Simulation summary

Mg5Ag4Ge (#123) by DFT (r2SCAN) => electrons per atom (filled shells, Ag 4d) 9.9, band centre from the Fermi level (filled shells, Ag 4d) -5.43 eV, electrons per atom (filled shells, Ge 4s) 1.8, band centre from the Fermi level (filled shells, Ge 4s) -8.30 eV, electrons per atom (filled shells, Ge 4p) 3.7, band centre from the Fermi level (filled shells, Ge 4p) -3.04 eV
C30H28Cu2N6O12 (P-1) by r²SCAN+rVV10 shifted to the HSE06 gap => onset of direct absorption at 1 per μm 3.43 eV, calculated onset above band gap 0.04 eV, onset of direct absorption at 10 per μm 4.11 eV, direct absorption at 589 nm 0.00 per μm, efficiency of an ideal solar cell 0.5 μm thick by direct absorption 0.8 %
AgFe2F8 (#12) by r²SCAN+U => mean Bader basin volume (Ag) 16.2 Å³, mean Bader basin volume (Fe) 7.2 Å³, mean Bader basin volume (F) 13.3 Å³
V4Mn2Fe3 (#164) by DFT (r2SCAN) => reflectance (450 nm) 51 %, reflectance (550 nm) 49 %, reflectance (633 nm) 52 %, reflectance (650 nm) 52 %
Sr2GdRuO6 (#87) by DFT (r2SCAN) => electron mass (in the ab plane) 0.46 m_e
AuZnGa2 (#11) by DFT (r2SCAN) => mean Bader charge (Au) -1.14 e, mean Bader charge (Zn) 0.46 e, mean Bader charge (Ga) 0.34 e
KCdCrCl6 (P-31c) by r²SCAN+U+rVV10 => largest spin moment within a sphere 2.75 μB
Cr2RhB2 (#71) by DFT (r2SCAN) => unscreened plasma energy of free electrons 2.38 eV, least unscreened plasma energy over polarisations 2.03 eV, lowest plasmon 23.60 eV, sunlight absorbed by an opaque piece 45 %, daylight through a 10 nm film 13 %, width of hyperbolic range 0.00 eV
La6Pt3Ag (#11) by DFT (r2SCAN) => mean Bader basin volume (La) 27.9 Å³, mean Bader basin volume (Pt) 37.2 Å³, mean Bader basin volume (Ag) 37.7 Å³
KZr2Se6 (#71) by r²SCAN+rVV10 => reflectance (450 nm) 26 %, reflectance (550 nm) 36 %, reflectance (633 nm) 39 %, reflectance (650 nm) 39 %
Ba5GeSb2 (#62) by hybrid DFT (HSE06) => calculated least direct gap 0.91 eV, calculated band gap with spin-orbit coupling 0.87 eV, calculated least direct gap with spin-orbit coupling 0.91 eV
WNi2Rh3 (#65) by DFT (r2SCAN) => mean Bader basin volume (W) 12.8 Å³, mean Bader basin volume (Ni) 10.8 Å³, mean Bader basin volume (Rh) 14.6 Å³
Zn2FeV3O8 (#166) by r²SCAN+U => gap slope with pressure -10.5 meV/GPa, calculated gap slope with log volume 1.97 eV, calculated least direct gap slope with log volume 1.92 eV, log moment slope with log volume 0.22, hydrostatic bulk modulus 187 GPa
SrRhIrB2 (#119) by DFT (r2SCAN) => shear modulus 70.8 GPa, Young's modulus 174 GPa, Poisson ratio 0.23, density 8.30 g/cm³, hydrostatic bulk modulus 93.2 GPa, universal anisotropy index 2.3
Ca3Ni2Cu2Sb4 (#164) by DFT (r2SCAN) => absorption of a small sphere in water (400 to 700 nm) 14 μm²/μm³, absorption of a small sphere in water (700 to 1350 nm) 9.7 μm²/μm³
TiRuIrPt (Pmmm) by DFT (r2SCAN) => unscreened plasma energy of free electrons 5.84 eV, least unscreened plasma energy over polarisations 5.03 eV, lowest plasmon 12.28 eV, sunlight absorbed by an opaque piece 36 %, daylight through a 10 nm film 8 %, width of hyperbolic range 0.00 eV
NiMn2O4 (#43) by r²SCAN+U => quadrupole coupling size (Mn) 9.57 MHz, highest NQR line (Mn) 2.55 MHz
MoSb4O12 (#139) by r²SCAN+U => mean electron effective mass 0.48 m_e
Sr2PdPt3Sb4 (#115) by DFT (r2SCAN) => volume 23.4 Å³/atom
CaAlPO (Pmc21) by r²SCAN+SOC => valence spin splitting 23 meV, conduction spin splitting 0.00 meV
Ba2RhAgN (#123) by r²SCAN+rVV10 => nearest neighbours (Rh–N) 1.90 Å, nearest neighbours (Ba–N) 2.86 Å, nearest neighbours (Ba–Ag) 3.43 Å
Eu2Pb (Pnma) by DFT (r2SCAN) => electrons per atom (filled shells, Pb 6p) 3.0, band centre from the Fermi level (filled shells, Pb 6p) -1.61 eV
Y2Fe2Si2B (#12) by DFT (r2SCAN) => electrons per atom (filled shells, Y 4d) 2.1, band centre from the Fermi level (filled shells, Y 4d) -2.70 eV, electrons per atom (filled shells, Fe 3d) 6.9, band centre from the Fermi level (filled shells, Fe 3d) -2.13 eV, electrons per atom (filled shells, Si 3p) 3.0, band centre from the Fermi level (filled shells, Si 3p) -3.08 eV
KNa3Cu2P2 (#6) by DFT (r2SCAN) => mean Bader basin volume (K) 20.1 Å³, mean Bader basin volume (Na) 10.6 Å³, mean Bader basin volume (Cu) 21.7 Å³, mean Bader basin volume (P) 37.2 Å³
Nb3CoC (Cmcm) by r²SCAN+SOC => orbital moments (spins along a, Co) 0.063 μB, orbital moments (spins along b, Co) 0.064 μB
YCu4Al8Si (#139) by DFT (r2SCAN) => states at the Fermi level per eV per atom of its element (Y 4d) 0.47, states at the Fermi level per eV per atom of its element (Cu 3d) 0.040, states at the Fermi level per eV per atom of its element (Al 3p) 0.21, states at the Fermi level per eV per atom of its element (Si 3p) 0.20
NbNi2Pt6 (C2/m) by DFT (r2SCAN) => states at the Fermi level per eV per atom of its element (Nb 4d) 0.41, states at the Fermi level per eV per atom of its element (Ni 3d) 0.95, states at the Fermi level per eV per atom of its element (Pt 5d) 0.52
Mg2MnRh3 (#65) by DFT (r2SCAN) => field gradient Vzz (Mn) -0.57 ×10²¹ V/m², field gradient's asymmetry (Mn) 0.00, quadrupole coupling size (Mn) 4.51 MHz, highest NQR line (Mn) 1.35 MHz
AuSe4S2Cl2 (#2) by r²SCAN+rVV10 => electron mass (at 21° from [1−1−1]) 2.1 m_e, electron mass (at 4° from [01−1]) 2.7 m_e, electron mass (at 33° from a) 18 m_e
La3Rh2Ir (C2/m) by DFT (r2SCAN) => electrons per atom (filled shells, Ir 5d) 8.1, band centre from the Fermi level (filled shells, Ir 5d) -2.38 eV
Y2NiRhB2N2 (#115) by DFT (r2SCAN) => field gradient Vzz (Y) -6.47 ×10²¹ V/m², field gradient's asymmetry (Y) 0.12, field gradient Vzz (Ni) 5.08 ×10²¹ V/m², field gradient's asymmetry (Ni) 0.00, quadrupole coupling size (Ni) 19.9 MHz, highest NQR line (Ni) 9.94 MHz
Fe4Rh15Ir (P4/mmm) by DFT (r2SCAN) => formation energy -0.09 eV/atom